formula  space group  system  theory  remark  result
HfO2  Pca21  interstitial O, charge -1, spin 1/2, about C1 symmetry, nucleus: O with 1 O at 2.00 Å and 4 Hf at 2.07 to 2.88 Å, part of the defect and with the most spin  PBEsol on HSE06 geometries  this charge is never the stable one; the electron may be partly the host's own  ¹⁷O Fermi contact term -41.0 MHz; b(¹⁷O) in A∥ = a + 2b -76.2 MHz; ¹⁷O nuclear quadrupole coupling e²Qq/h -6.69 MHz; N↑ − N↓ in the atom's Voronoi cell 0.475 electrons
α-quartz SiO2  -  complex of a substitutional carbon impurity at the silicon site and a substitutional fluorine impurity at the oxygen site, charge 0, spin 1/2, about C1 symmetry, nucleus: O with 1 C at 1.34 Å and 1 Si at 1.60 Å, 1.34 Å from the atom with the most spin  hybrid DFT (HSE06)  -  ¹⁷O Fermi contact term -41.1 MHz; b(¹⁷O) in A∥ = a + 2b -15.5 MHz; ¹⁷O nuclear quadrupole coupling e²Qq/h -10.2 MHz; asymmetry parameter of the electric-field-gradient (EFG) tensor 0.16; N↑ − N↓ in the atom's Voronoi cell 0.090 electrons; s contribution to the site's PAW-sphere spin magnetisation 0.004 electrons
alpha-Al2O3  R-3c  substitutional carbon impurity at the oxygen site, charge 0, spin 1, about C2 symmetry, nucleus: O with 4 Al at 1.85 to 1.98 Å, 2.72 Å from the atom with the most spin, mean of 2 alike  r²SCAN on HSE06 geometries  in a test radical the isotropic part was over 25% off the all-electron value  ¹⁷O Fermi contact term -5.91 MHz; b(¹⁷O) in A∥ = a + 2b -2.98 MHz